First-principles data

compound, space group, case, functional, density of states N(E) averaged over approximately EF ± 0.4 eV [states/eV per atom]
MgLa2Pt3Zn4, C222, "Al substituting for Zn (site 1 of 3), 1 in 12", HSE06, 0.447
hexagonal Ti3Sn, -, "Pb substituting for Sn, 25% Pb", WC, 1.275
MoCr4Ir, F-43m, "Ag substituting for Ir, 1 in 4", r2SCAN, 0.884
MgRh2PdB, P2/m, "Li substituting for Pd, 1 in 6", HSE06, 0.523